Formula, Space group, Theory, Cell volume per atom [Å^3/atom]
Sc2AsTe, R3m, r2SCAN meta-GGA, 23.0
Sr2IO6, P4/mnc, r2SCAN meta-GGA, 14.8
SrAs2O4, C2, r2SCAN+rVV10, 17.6
VPd6Sb, P4/mmm, r2SCAN meta-GGA, 15.4
Ba4SrGa5Sn, P-6m2, r2SCAN meta-GGA, 30.4
orthorhombic Pd2Sn, -, r2SCAN meta-GGA, 16.8
Li4CrVTe2O12, P1, r2SCAN meta-GGA, 9.7
Rb4YNp3S8, R-3m, r2SCAN+rVV10, 28.2
MnPd2Zn, I4/mmm, r2SCAN meta-GGA, 14.3
HfTiB4, Immm, r2SCAN meta-GGA, 9.2
Hg2UCl5, I4/mmm, r2SCAN+rVV10, 31.2
V4Co2C, Fd-3m, r2SCAN meta-GGA, 11.4